hydroxylated m-ZrO2(-111) slab with 4.5 bridge-bonded OH per nm² of surface, O atom (in C7H12NOZr; bonded to H and Zr, and to Zr of the surface) of the adsorbed product of the step O-Zr(C5H5)(NMe2)2* + H2O → O-Zr(C5H5)(NMe2)(OH)* + HNMe2 (earlier: ZrCp(NMe2)3 binds at O-H and loses NMe2 as HNMe2), θ = 0.75 nm⁻²
functional: PBEsol ΔSCF on r2SCAN+rVV10 geometries
remark: its lab check passed, but had no case like this; the product may have lower forms
oxygen 1s ionisation energy referred to the adsorbate-free surface's vacuum level after calibration against a single measured line: 536.68 eV
ΔE_B(O 1s) relative to the substrate line: 1.85 eV

(101)-oriented α-cristobalite SiO2 with a single-silanol surface concentration of 4.9 × 10¹⁴ cm⁻², surface O atom (bonded to H and Si, and to Mg of the adsorbate; 0.1 Å above the adsorbate-free surface's top heavy atom) beside intact adsorbed Mg(EtCp)2, θ = 0.61 nm⁻²
functional: HSE06 ΔSCF on r2SCAN+rVV10 geometries
remark: its lab check passed, but had no case like this
oxygen 1s ionisation energy referred to the adsorbate-free surface's vacuum level after calibration against a single measured line: 538.65 eV
ΔE_B(O 1s) relative to the substrate line: 0.70 eV

amorphous InGaZnO4 with 6.9 OH per nm², surface O atom (bonded to Zn and Ga, and to Mo of the adsorbate; 0.6 Å below the adsorbate-free surface's top heavy atom) beside reacted MoO2Cl2 (split into ClMoO2 (on O) and Cl (on Ga)), coverage 0.86 per nm²
functional: PBEsol ΔSCF on r2SCAN+rVV10 geometries
remark: its lab check passed, but had no case like this; one small patch, and a learned potential made the glass; the surface is metastable, as it has a lower form; other products may be lower
oxygen 1s ionisation energy referred to the adsorbate-free surface's vacuum level after calibration against a single measured line: 536.37 eV
ΔE_B(O 1s) relative to the substrate line: 1.72 eV

dimerized Si(100) (2×1) fully covered by OH/H pairs, one per dimer, with the OH groups in line along one side of the row, O atom (in a molecule with no bond to the surface; bonded to C; accepting an H bond from O) of intact adsorbed HCOOH, θ = 0.85 nm⁻²
functional: PBEsol ΔSCF on r2SCAN+rVV10 geometries
remark: at best metastable, as a reacted form is lower; less sure, as electrons probably drifted into a level that the hole pulls down
oxygen 1s ionisation energy referred to the adsorbate-free surface's vacuum level after calibration against a single measured line: 536.95 eV

amorphous Al2O3 with 7.2 OH per nm², surface O atom (bonded to Mo of the adsorbate; 2.0 Å above the adsorbate-free surface's top heavy atom) beside reacted MoF6 (split into F5MoO (with O from the slab, with no bond to the surface) and F (on Al)), coverage 0.90 per nm²
functional: PBEsol ΔSCF on r2SCAN+rVV10 geometries
remark: its lab check passed, but had no case like this; one small patch, and a learned potential made the glass; the surface is metastable, as it has a lower form; includes a rearrangement of the slab; other products may be lower; less sure, as electrons probably drifted into a level that the hole pulls down
oxygen 1s ionisation energy referred to the adsorbate-free surface's vacuum level after calibration against a single measured line: 537.32 eV
ΔE_B(O 1s) relative to the substrate line: 1.27 eV

bare CoSi2(111), ending in a Si-Co-Si trilayer, O atom (bonded to H and C) of intact adsorbed acetic acid, coverage 0.91 per nm²
functional: r2SCAN ΔSCF on r2SCAN+rVV10 geometries
remark: its lab check passed, but had no case like this; at best metastable, as a reacted form is lower
O 1s core-electron binding energy (CEBE) from E_F on a scale anchored to one measured line: 533.43 eV

clean (-111) face of HfO2 in the monoclinic phase, surface O atom (bonded to 2 Hf, and to Hf of the adsorbate; level with the adsorbate-free surface's top heavy atom) beside the adsorbed product of the step HfCl4 → HfCl3* + Cl*, θ = 0.76 nm⁻²
functional: r2SCAN ΔSCF on r2SCAN+rVV10 geometries
remark: its lab check passed, but had no case like this; the product may have lower forms
oxygen 1s ionisation energy referred to the adsorbate-free surface's vacuum level after calibration against a single measured line: 535.44 eV
ΔE_B(O 1s) relative to the substrate line: -0.05 eV
initial-state contribution to the O 1s core-level shift relative to the substrate peak: -0.18 eV
screening component of the substrate-referenced oxygen 1s binding-energy shift: 0.13 eV

hydroxylated wurtzite ZnO(10-10), with 3.0 terminal OH, 3.0 bridging OH and 3.0 H2O per nm², surface O atom (bonded to 4 Zn; 2.6 Å below the surface's top heavy atom; one of 8 alike)
functional: r2SCAN ΔSCF on r2SCAN+rVV10 geometries
O 1s core-electron binding energy (CEBE) relative to vacuum after calibration to a single measured line: 534.95 eV
ΔE_B(O 1s) relative to the substrate line: -0.01 eV
initial-state contribution to the O 1s core-level shift relative to the substrate peak: -0.16 eV
screening component of the substrate-referenced oxygen 1s binding-energy shift: 0.15 eV